Calculated properties

CePtIn3 (I4mm); PBEsol+SOC; net magnetization 0.13 μB/atom
Al3BP4 (Pmm2); DFT (LDA); calculated Eg 0.81 eV
Al2Pd3Zn (P4/mmm), at the lattice parameters of Mg2Pd3Zn; LDA (VWN); density of states N(E) averaged over approximately EF ± 0.2 eV 0.434 states/eV per atom
CuGaSTe (P-3m1); rVV10; stiffness matrix element C33 51.96 GPa; stiffness matrix element C44 4.04 GPa; Poisson's ratio νH in the Hill approximation 0.399
MnIn4 (Im-3m); DFT-r2SCAN; formation energy from the elements -0.04 eV atom⁻¹
Ba3SiSe4O (R3m); DFT (LDA) (remark: doubtful); directional harmonic mean hole mass ⟨1/mh*⟩⁻¹ 1.458 m0
AgAl3Sb2Te2 (P-4m2); PET-MAD-S 1.6 (machine-learned potential); stiffness matrix element C44 28.08 GPa; Poisson's ratio νH in the Hill approximation 0.305; longitudinal sound speed in the polycrystalline material 4.007 km/s; polycrystalline shear wave velocity 2.123 km/s; θD^el 226.9 K
Ga2Al2BP5 (R3m), at the lattice parameters of Ga2Al2BAs5; DFT-PBEsol; calculated Eg 0.62 eV
Cs2KCo3Se6 (C2/m), (100)-plane biaxial strain: -1.2%; GLLB-SC; calculated minimum vertical band gap 1.262 eV
ZrGa2Al (P4/mmm); PET-MAD-S 1.6 (machine-learned potential) (remark: without LO-TO splitting); maximum zone-center phonon frequency (no LO-TO splitting) 291 cm⁻¹
HfZrNiSi3 (Amm2); DFT-r2SCAN; formation energy from the elements -0.48 eV atom⁻¹
NaRhBr6 (R-3); rMS-RPBEl; formation energy from the elements -0.40 eV atom⁻¹